{"formula": "Bi1 Cl1 Mn1 S2", "sg": "Pnma, No. 62", "case": "neutral Bi antisite on the Mn site (Bi_Mn), 40-atom cell", "xc": "HSE06", "remark": "not the ground state", "calculated largest eigenvalue gap in the neighborhood of the Fermi level [eV]": 1.031, "calculated energy separation between the highest filled and lowest empty states [eV]": 0.611, "cell spin magnetic moment [Bohr magnetons]": 34, "largest atomic spin magnetic moment [Bohr magnetons]": 4.538}